Computed values

boron nitride (space group F-43m), Sc_B at the ISF on the (111) plane, charge state 0 by DFT (r2SCAN) (remark: not checked against measurements) → segregation energy at the site closest to the fault plane (negative = bound) -0.721 eV, change in fault energy per 1% of sites, estimated for a dilute random solid solution -28.3 mJ/m²
diamond cubic silicon (space group Fd-3m), substitutional N (N_Si), charge 0, spin 1/2, about C3v symmetry, nucleus: Si with 4 Si at 2.32 to 2.35 Å, 2.32 Å from the atom with the most spin, mean of 3 alike by DD-PBE0 on HSE06 geometries → site spin magnetisation (Voronoi-cell integration) 0.028 electrons